formula & symmetry & system & method & remark & result \\
\hline
hexagonal Th5Pb4 & P63/mcm, hexagonal & tin replacing lead (Sn_Pb) (8-fold site), substituted fraction x = 1/16 & HSE06 & - & average DOS within approximately ±0.4 eV of the Fermi level 0.600 states/eV per atom \\
ZrTi2NiSi4 & Pm & neutral Ni vacancy, 32-atom cell, from the pure elements & r2SCAN & - & energy of formation 1.24 eV \\
Ba2SrCaBi2 & P-4m2 & - & PET-OMat-S (machine-learned potential) & - & atomic volume 42.0 Å³ per atom \\
orthorhombic HfMoGe & Pnma, orthorhombic & - & rev-vdW-DF2 & - & average DOS within approximately ±0.4 eV of the Fermi level 0.464 states/eV per atom \\
LiNbO3-type ZnSnO3 & R3c & - & SevenNet-l3i5+D3(BJ) (machine-learned potential) & - & atomic volume 11.5 Å³ per atom \\
Zr2IrNi3Si4 & P-4m2 & Ta substituting for Zr, 1 in 8 & HSE06 & - & ΔE_sub 1.93 eV \\
alpha-quartz GeO2 & - & (10-11)-oriented surface, 6.9 Å thin film & HSE06 & - & EA 5.41 eV \\
orthorhombic Ti3AsN & Cmcm, orthorhombic & neutral nitrogen antisite on the arsenic site (N_As), periodic cell with 30 atoms & HSE06 & - & average DOS within approximately ±0.4 eV of the Fermi level 0.335 states/eV per atom \\
In3Al2NP4 & Cm & neutral In interstitial, 30-atom cell & SCAN+rVV10 & - & theoretical highest occupied to lowest unoccupied eigenvalue gap 0.117 eV \\
TaSeTe & P3m1 & sheet, 1 layer & r2SCAN+D3(BJ) & - & avg. NN distance rNN 2.660 Å; vertical distance between the top and bottom atoms 3.425 Å; unit-cell parameter a 3.593 Å \\
Hf3Zr2C3N2 & Cm & H substituting for C (site 1 of 3), 1 in 9 & PET-OMat-S (machine-learned potential) & - & ΔE_sub 1.46 eV \\
hexagonal La3Pt2NiIn3 & P-62m, hexagonal & - & PBEsol & - & min. optical phonon freq. at Γ (imag. as negative) 72.65 cm-1 \\
MgPd2Ga & Fm-3m & (110) surface, 8.7 Å film & PBEsol & - & electron work function 4.50 eV \\
orthorhombic Ru6GeSi5 & Pmmm, orthorhombic & manganese replacing ruthenium (Mn_Ru) (14-fold site), substituted fraction x = 1/12 & PET-OMat-S (machine-learned potential) & - & ΔE_sub 0.46 eV \\
orthorhombic CuAg & Pmma, orthorhombic & - & PBEsol+D3 & doubtful: it includes the strain energy of another functional's geometry & enthalpy of mixing ΔH_mix with respect to pure P63/mmc silver and P63/mmc copper -13.23 meV/atom \\
orthorhombic Y2MnS4 & Cmc21, orthorhombic & oxygen replacing sulfur (O_S) (site 4 of 4), substituted fraction x = 1/16 & HSE06 & not the ground state & theoretical largest eigenvalue gap in the neighborhood of the Fermi level 1.680 eV; theoretical highest occupied to lowest unoccupied eigenvalue gap 1.680 eV; M_tot per cell 20 μB; highest spin magnetic moment among all atomic sites 4.557 μB \\
G-phase MnAl12 & - & gallium replacing aluminum (Ga_Al), substituted fraction x = 1/24 & r2SCAN+SOC & - & ΔE_sub 0.10 eV \\
FeN4 & P-1 & As substituting for N (3-fold site), 1 in 28 & PBEsol & doubtful: two programs disagree under PBEsol & DOS spin polarization near EF -3.43 %; M_tot per cell 0.553 μB \\
orthorhombic In2AlSb3 & Cmc21, orthorhombic & zinc replacing aluminum (Zn_Al), substituted fraction x = 1/4 & PBEsol & - & unit-cell parameter a 5.910 Å; unit cell dimension b 6.084 Å; cell length c 17.06 Å; average of the 8 shortest interatomic distances from the doping site 3.056 Å; volume change per atom -0.574 % \\
tetragonal Sc5PSe4 & I4/m, tetragonal & bromine replacing selenium (Br_Se), substituted fraction x = 1/12 & PBEsol & - & average DOS within approximately ±0.4 eV of the Fermi level 0.517 states/eV per atom \\
tetragonal LaFeIrSi2 & I-4m2, tetragonal & (100)-oriented surface, 10.2 Å thin film & PBEsol+DMFT & - & maximum PM-phase persistent d-shell moment 1.803 μB; largest instantaneous d-shell moment m_inst 2.245 μB; quasiparticle mass renormalization 3.056 \\
tetragonal Ti2Ni2Sn & P42/mnm, tetragonal & (100)-oriented surface, 6.7 Å thin film & r2SCAN & - & avg. NN distance rNN 2.466 Å; film thickness t from the outermost nuclear positions 5.428 Å; shortest interatomic distance d_min 2.369 Å \\
IrSnS4 & C2/m & sheet, 2 layers & r2SCAN+D3(BJ) & - & avg. NN distance rNN 2.385 Å; vertical distance between the top and bottom atoms 8.184 Å; mean layer spacing 5.426 Å \\
BeZnSe2 & - & film with its surfaces parallel to the (010) planes, approximately 8 Å thick, {110} in cubic notation, with tellurium replacing the outermost selenium & vdW-DF2 & - & EA 3.86 eV \\